Simulation summary

Q: What does rev-vdW-DF2 give for silver gold sulfide (AgAuS2) in #12?
A: The frequency of the lowest Γ-point optical mode (negative values denote imaginary frequencies) is 45.92 cm-1, the optical reflectance for 589 nm light is 47.05 %, the n(589 nm) is 2.642, the extinction coefficient k at 589 nm is 2.587, the n(193 nm) is 1.492 and the extinction coefficient k at 193 nm is 1.911.

Task: estimate the PET-OMat-S (machine-learned potential) result for Cr4MoN3 in P63/mmc (remark: not the ground state).
Answer: frequency of the lowest Γ-point optical mode (negative values denote imaginary frequencies) -27.42 cm-1

Task: estimate the PET-OMat-S (machine-learned potential) result for intermetallic MnCo2Zn in #225.
Answer: frequency of the lowest Γ-point optical mode (negative values denote imaginary frequencies) 207.4 cm-1

Q: What does BEEF-vdW give for AlB2-type CrB2 in P6/mmm (-1.5% biaxial strain in the (0001) plane)?
A: The frequency of the lowest Γ-point optical mode (negative values denote imaginary frequencies) is 427.1 cm-1.